crystal	space group	functional	result	experiment
Co<sub>5</sub>Pt<sub>2</sub>	C2/m, monoclinic	r²SCAN	theoretical density 13.23 g/cc; signed distance to the hull of all other phases (positive above) 56 meV/atom; cohesive energy (E<sub>coh</sub>) 5.06 eV atom⁻¹; total DOS at the Fermi energy 0.79 per eV per atom	-
PaCN	C2/m, monoclinic	r²SCAN	theoretical density 10.33 g/cc; signed distance to the hull of all other phases (positive above) 34 meV/atom; cohesive energy (E<sub>coh</sub>) 7.44 eV atom⁻¹; total DOS at the Fermi energy 0.36 per eV per atom	-
La<sub>2</sub>Ni<sub>3</sub>PdSb<sub>4</sub>	P-4m2, tetragonal	r²SCAN	theoretical density 8.33 g/cc; signed distance to the hull of all other phases (positive above) 11 meV/atom; cohesive energy (E<sub>coh</sub>) 4.41 eV atom⁻¹; total DOS at the Fermi energy 0.39 per eV per atom	-
K<sub>3</sub>Mn<sub>2</sub>HfO<sub>6</sub>	C2, monoclinic	r²SCAN+U	theoretical density 5.09 g/cc; signed distance to the hull of all other phases (positive above) 33 meV/atom	-
ZrCl (zirconium monochloride)	R-3m, rhombohedral	r²SCAN+rVV10	theoretical density 4.64 g/cc; cohesive energy (E<sub>coh</sub>) 5.23 eV atom⁻¹; total DOS at the Fermi energy 0.231 per eV per atom	-
Rb<sub>2</sub>CaMgH<sub>6</sub>	P4/mmm, tetragonal	r²SCAN	theoretical density 2.50 g/cc; signed distance to the hull of all other phases (positive above) 28 meV/atom; cohesive energy (E<sub>coh</sub>) 2.33 eV atom⁻¹	-
LuInF<sub>6</sub>	R-3, rhombohedral	r²SCAN	theoretical density 4.85 g/cc; signed distance to the hull of all other phases (positive above) 39 meV/atom; cohesive energy (E<sub>coh</sub>) 5.06 eV atom⁻¹	-
ZnSiO<sub>3</sub> (zinc metasilicate)	P4/mbm, tetragonal	r²SCAN+rVV10	theoretical density 3.41 g/cc; signed distance to the hull of all other phases (positive above) 160 meV/atom; cohesive energy (E<sub>coh</sub>) 5.34 eV atom⁻¹	ZnSiO3 (ilmenite, R-3): density 5.253 g/cm³ (X-ray density, powder X-ray diffraction)
Pd<sub>8</sub>AlSi<sub>3</sub>	Pm-3m, cubic	r²SCAN	theoretical density 8.63 g/cc; cohesive energy (E<sub>coh</sub>) 4.85 eV atom⁻¹; total DOS at the Fermi energy 0.446 per eV per atom	-
MnGaSbO<sub>6</sub>	P4<sub>2</sub>nm, tetragonal	r²SCAN+U	theoretical density 6.16 g/cc; signed distance to the hull of all other phases (positive above) 1 meV/atom	-
ZnBeF<sub>4</sub> (zinc tetrafluoroberyllate)	I4<sub>1</sub>/a, tetragonal	r²SCAN	theoretical density 4.41 g/cc; cohesive energy (E<sub>coh</sub>) 4.44 eV atom⁻¹	-
BiSb2Te4	R-3m	r²SCAN+rVV10	theoretical density 6.95 g/cc; signed distance to the hull of all other phases (positive above) 78 meV/atom; cohesive energy (E<sub>coh</sub>) 2.67 eV atom⁻¹; total DOS at the Fermi energy 0.49 per eV per atom	-
HfZrOsSn<sub>2</sub>	I4mm, tetragonal	r²SCAN	theoretical density 10.56 g/cc; signed distance to the hull of all other phases (positive above) 303 meV/atom; cohesive energy (E<sub>coh</sub>) 5.59 eV atom⁻¹; total DOS at the Fermi energy 0.66 per eV per atom	-
TaSbO<sub>4</sub>	Cc, monoclinic	r²SCAN	theoretical density 7.42 g/cc; signed distance to the hull of all other phases (positive above) 5 meV/atom; cohesive energy (E<sub>coh</sub>) 6.06 eV atom⁻¹	TaSbO4 (stibiotantalite, Pna21): density 7.46 g/cm³
Ca<sub>8</sub>Cu<sub>8</sub>BiP<sub>7</sub>	P-6m2, hexagonal	r²SCAN	theoretical density 4.53 g/cc; signed distance to the hull of all other phases (positive above) 33 meV/atom; cohesive energy (E<sub>coh</sub>) 3.99 eV atom⁻¹; total DOS at the Fermi energy 0.05 per eV per atom	-
ZnAu<sub>3</sub>O<sub>4</sub>	R-3m, rhombohedral	r²SCAN+rVV10	theoretical density 8.51 g/cc; signed distance to the hull of all other phases (positive above) 179 meV/atom; cohesive energy (E<sub>coh</sub>) 3.45 eV atom⁻¹	-
CdAl<sub>2</sub>SiAs<sub>4</sub>	I-42m, tetragonal	r²SCAN+rVV10	theoretical density 4.44 g/cc; signed distance to the hull of all other phases (positive above) 5 meV/atom; cohesive energy (E<sub>coh</sub>) 3.63 eV atom⁻¹	-
GeSb2S4	R-3m	r²SCAN+rVV10	theoretical density 4.59 g/cc; signed distance to the hull of all other phases (positive above) 95 meV/atom; cohesive energy (E<sub>coh</sub>) 3.36 eV atom⁻¹	-
Zr<sub>7</sub>VFeNi<sub>7</sub>As<sub>8</sub>	Pm, monoclinic	PBEsol	theoretical density 8.27 g/cc; signed distance to the hull of all other phases (positive above) 37 meV/atom; total DOS at the Fermi energy 0.55 per eV per atom	-
Ba2AuI3	P21/m	r²SCAN+rVV10	theoretical density 6.12 g/cc; signed distance to the hull of all other phases (positive above) 59 meV/atom; cohesive energy (E<sub>coh</sub>) 3.81 eV atom⁻¹	-
MgHg2ZnTe4	I-42m	r²SCAN+rVV10	theoretical density 6.37 g/cc; signed distance to the hull of all other phases (positive above) 14 meV/atom; cohesive energy (E<sub>coh</sub>) 2.31 eV atom⁻¹	-
TcAs	P2<sub>1</sub>3, cubic	r²SCAN	theoretical density 9.36 g/cc; signed distance to the hull of all other phases (positive above) 74 meV/atom; cohesive energy (E<sub>coh</sub>) 4.77 eV atom⁻¹	-
Li<sub>2</sub>Zr<sub>3</sub>N<sub>4</sub>	P3m1, trigonal	PBEsol	theoretical density 5.86 g/cc; signed distance to the hull of all other phases (positive above) 15 meV/atom; total DOS at the Fermi energy 0.16 per eV per atom	-
CsRh<sub>4</sub>Ga<sub>2</sub>Ge<sub>2</sub>	I4/mmm, tetragonal	r²SCAN+rVV10	theoretical density 7.84 g/cc; signed distance to the hull of all other phases (positive above) 66 meV/atom; cohesive energy (E<sub>coh</sub>) 4.77 eV atom⁻¹; total DOS at the Fermi energy 0.40 per eV per atom	-